Simulation summary

With DFT-r2SCAN, we obtain for a neutral Ge-site vacancy (VGe) (4-fold site) in La2Pd4InGe3 in P-4m2, #115 (30-site supercell) an average nearest-neighbor outward relaxation at the defect site of 0.168 Å and a maximum change in position of a host atom of 0.174 Å.

With DFT-r2SCAN, we obtain for a neutral Co vacancy (site 2 of 6) in NbWMo2Co12 in Imm2 (32-atom cell) (remark: doubtful) an average nearest-neighbor outward relaxation at the defect site of -0.021 Å and a maximum change in position of a host atom of 0.105 Å.

With DFT-r2SCAN, we obtain for a neutral Rb-site vacancy (VRb) in CsRbK2OI2 in I4mm, #107 (35-site supercell) an average nearest-neighbor outward relaxation at the defect site of 0.391 Å and a maximum change in position of a host atom of 0.391 Å.

With DFT-r2SCAN, we obtain for a neutral S-site vacancy (VS) (next to 3 S and 4 Zr) in HfZr2S6 in P-3m1, #164 (36-site supercell) an average nearest-neighbor outward relaxation at the defect site of -0.161 Å and a maximum change in position of a host atom of 0.667 Å.

With DFT-r2SCAN, we obtain for a neutral As vacancy (next to 2 Ga and 2 In) in InGa3NAs3 in Pm (32-atom cell) an average nearest-neighbor outward relaxation at the defect site of -0.243 Å and a maximum change in position of a host atom of 0.987 Å.

Calculations on a neutral Si vacancy (site 1 of 3) in Pt9NiSi5 in I-4m2 (30-atom cell) with DFT-PBEsol yield an average nearest-neighbor outward relaxation at the defect site of -0.078 Å and a maximum change in position of a host atom of 0.142 Å.

With DFT-r2SCAN, we obtain for neutral antisite Tl on the Cs sublattice (TlCs) in CsTlO2 in R-3m, #166 (28-site supercell) an average nearest-neighbor outward relaxation at the defect site of -0.029 Å and a maximum change in position of a host atom of 0.138 Å.

With DFT-r2SCAN, we obtain for neutral antisite Ti on the Ir sublattice (TiIr) in Ti2IrRh9 in P4/mmm, #123 (48-site supercell) an average nearest-neighbor outward relaxation at the defect site of 0.009 Å and a maximum change in position of a host atom of 0.022 Å.

Calculations on neutral antisite Al on the vanadium sublattice (Al_V) in V2AlN in P63/mmc, #194 (32-site supercell) with DFT-r2SCAN yield an average nearest-neighbor outward relaxation at the defect site of -0.034 Å and a maximum change in position of a host atom of 0.041 Å.

Calculations on a neutral Ir vacancy in TaMoIr2 in P4/mmm (32-atom cell) with DFT-r2SCAN yield an average nearest-neighbor outward relaxation at the defect site of -0.004 Å and a maximum change in position of a host atom of 0.099 Å.

With DFT-r2SCAN, we obtain for a neutral C vacancy in Si3CGe2 in Cm (36-atom cell) an average nearest-neighbor outward relaxation at the defect site of -0.154 Å and a maximum change in position of a host atom of 0.858 Å.

Calculations on a neutral Ga-site vacancy (VGa) (site 2 of 5) in Ga5Al3As6Sb2 in Pm, #6 (32-site supercell) with DFT-PBEsol yield an average nearest-neighbor outward relaxation at the defect site of -0.305 Å and a maximum change in position of a host atom of 0.661 Å.

Calculations on a neutral Ag-site vacancy (VAg) in Fe2Pt9Ag in P4/mmm, #123 (48-site supercell) with DFT-PBEsol yield an average nearest-neighbor outward relaxation at the defect site of -0.067 Å and a maximum change in position of a host atom of 0.082 Å.

With DFT-r2SCAN, we obtain for a neutral Y-site vacancy (VY) (5-fold site) in Y8CTe3S3 in R-3m, #166 (30-site supercell) an average nearest-neighbor outward relaxation at the defect site of 0.040 Å and a maximum change in position of a host atom of 0.304 Å.

With DFT-r2SCAN, we obtain for a neutral Mg-site vacancy (VMg) (next to 4 Te) in Mg2Zn2STe3 in Pm, #6 (32-site supercell) an average nearest-neighbor outward relaxation at the defect site of -0.240 Å and a maximum change in position of a host atom of 0.348 Å.

With DFT-r2SCAN, we obtain for neutral antisite Pb on the Se sublattice (PbSe) (next to 3 Mg and 3 Sn) in MgPbSnSe3 in P3m1, #156 (54-site supercell) an average nearest-neighbor outward relaxation at the defect site of 0.072 Å and a maximum change in position of a host atom of 0.223 Å.